First-principles data

zinc oxide (ZnO) (space group No. 186), Zn-site Cd at an IDB* on the (10-10) plane, net charge 0 e by PBEsol on r2SCAN geometries (remark: not checked against measurements) → segregation energy at the site closest to the fault plane (negative = bound) -0.031 eV
ZnSe (space group F-43m), Co on Zn's site at the intrinsic stacking fault on (111), charge 0 by PBEsol on r2SCAN geometries (remark: not checked against measurements) → segregation energy at the site closest to the fault plane (negative = bound) 0.035 eV, segregation energy at the lowest-energy site near the fault (negative = bound) 0.010 eV
boron nitride (BN) (space group No. 216), interstitial hydrogen at an intrinsic stacking fault on the (111) plane, net charge +1 e by PBEsol on r2SCAN geometries (remark: not checked against measurements) → minimum segregation energy over sites in the planar fault, for the side of the polar fault on which the defect has the lower energy, negative if bound to the fault -0.121 eV
Cu (space group Fm-3m), Mo on Cu's site at the coherent twin boundary on (111) by r²SCAN (remark: not checked against measurements) → segregation energy at the site closest to the fault plane (negative = bound) 0.076 eV, segregation energy at the lowest-energy site near the fault (negative = bound) -0.010 eV
Ru (space group Fm-3m), Pt on Ru's site at the coherent twin boundary on (111) by PBEsol on r2SCAN geometries (remark: not checked against measurements; the reference site may not be converged) → segregation energy at the site closest to the fault plane (negative = bound) 0.283 eV, segregation energy at the lowest-energy site near the fault (negative = bound) -0.031 eV
gallium phosphide (GaP) (space group No. 216), B_Ga at the (110) APB, after shear displacement parallel to the boundary plane, starting from the ideal structure, defect charge q = 0 by HSE06 on r2SCAN geometries (VASP) (remark: not checked against measurements; the reference site may not be converged) → segregation energy at the site closest to the fault plane (negative = bound) -0.195 eV
gallium nitride (GaN) (space group No. 186), antimony at a substitutional gallium site at the extrinsic stacking fault on the (0001) plane, net charge 0 e by r²SCAN (remark: not checked against measurements; a lower structure may be missing) → segregation energy at the site closest to the fault plane (negative = bound) -0.058 eV, segregation energy at the lowest-energy site near the fault (negative = bound) -0.072 eV, Δγ per 1% of sites (dilute random solution estimate) -2.0 mJ/m²
Ta in place of one Si atom 3.0 Å below the Co/Si-terminated CoSi(100) surface by rev-vdW-DF2 (remark: this method missed its lab check on pure metals) → ΔE_seg (this site minus the equivalent site at 4.4 Å depth) -0.08 eV
indium nitride (InN) (space group No. 186), substitutional Be solute on the In site at the (0001) growth fault (I1), net charge -1 e by HSE06 on r2SCAN geometries (remark: not checked against measurements) → dopant segregation energy at the site closest to the fault plane, taken from the side of the polar fault with the lower dopant energy, negative values meaning segregation is favored 0.116 eV, minimum segregation energy over sites near the planar fault, for the side of the polar fault on which the defect has the lower energy, negative if bound to the fault -0.002 eV
tungsten (W) (space group No. 229), substitutional Ca on the W site at the maximum of the generalized stacking fault energy (GSFE) curve for 1/2[1-11] slip on the (110) plane by PBEsol on r2SCAN geometries (remark: not checked against measurements; the reference site may not be converged) → segregation energy at the site closest to the fault plane (negative = bound) -0.673 eV
aluminum nitride (AlN) (space group No. 186), silicon on a nitrogen site at an I2-type (0001) stacking fault, net charge -1 e by r²SCAN (remark: not checked against measurements) → dopant segregation energy at the site closest to the fault plane, taken from the side of the polar fault with the lower dopant energy, negative values meaning segregation is favored -0.032 eV, minimum segregation energy over sites near the planar fault, for the side of the polar fault on which the defect has the lower energy, negative if bound to the fault -0.194 eV
scandium trialuminide (Al3Sc) (space group No. 221), Cr_Al at the (111) SISF, fault vector 1/3[-1-12] by PBEsol on r2SCAN geometries (remark: not checked against measurements) → segregation energy at the site closest to the fault plane (negative = bound) -0.217 eV
niobium (Nb) (space group No. 229), Ge_Nb at the (112) CTB, translated along the interface relative to the ideal geometry by r²SCAN (remark: not checked against measurements; the reference site may not be converged) → segregation energy at the site closest to the fault plane (negative = bound) -0.125 eV
silicon carbide (SiC) (space group No. 186), Se_Si at a single Shockley stacking fault (1SSF) of type (3,1) on (0001), 4H polytype, Zhdanov notation read towards the Si face, charge state 0 by HSE06 on r2SCAN geometries (VASP) (remark: not checked against measurements; a lower structure may be missing) → ΔE_seg = E(site nearest fault plane) − E(bulk cubic site) 0.105 eV, energy of segregation from the cubic site of the bulk crystal to the preferred site close to the fault (negative when bound) -0.061 eV
gallium arsenide (GaAs) (space group No. 216), Be_Ga at the (111) CTB, rotational twin, charge state -1 by r2SCAN (VASP) (remark: not checked against measurements; uncertain by about 0.005 eV from the potential step across the fault) → dopant segregation energy at the site closest to the fault plane, taken from the side of the polar fault with the lower dopant energy, negative values meaning segregation is favored 0.030 eV, minimum segregation energy over sites near the planar fault, for the side of the polar fault on which the defect has the lower energy, negative if bound to the fault -0.001 eV
rhodium (Rh) (space group No. 225), Rh-site Ta at the (111) ISF by RPBE on r2SCAN geometries (remark: not checked against measurements) → segregation energy at the site closest to the fault plane (negative = bound) -0.152 eV